* CuGaGe₂O₆ (R3, rhombohedral): r2SCAN ΔEf -1.56 eV atom⁻¹
* BaLuTe2 (P4/mmm): optB86b-vdW (remark: doubtful: it includes the strain energy of another functional's geometry) ΔEf -1.26 eV atom⁻¹
* BeCdHgSe₃ (Cm, monoclinic): PBEsol ΔEf -0.49 eV atom⁻¹
* Sc₃Pd₂Mg (P4/mmm, tetragonal): vdW-DF3-opt1 ΔEf -0.63 eV atom⁻¹